Formula & Space group & Method & Result \\
\hline
monoclinic PdHgS$_{2}$ & #14 & HSE06 with spin-orbit coupling & ΔE$_{g}$ (smallest vertical gap minus band gap, HSE06 with SOC) 0.37 eV; HSE06 band gap reduction due to spin-orbit coupling 0.00 eV \\
LuHf2Ru3Si3 & Amm2 & r2SCAN+rVV10 & magnetic moment per atom 0.00 μ_B/atom \\
orthorhombic TcYGeSi & #63 & DFT (r2SCAN) & ρ 6.39 g/cm^3; formation energy ΔE$_{cp}$ relative to the most competing phases 90 meV atom⁻¹; cohesion energy 5.39 eV atom⁻¹; density of states at the Fermi energy 0.48 per eV per atom \\
triclinic AlNb$_{2}$O$_{14}$P$_{3}$ & #1 & DFT (r2SCAN) & magnetic moment per atom 0.00 μ_B/atom \\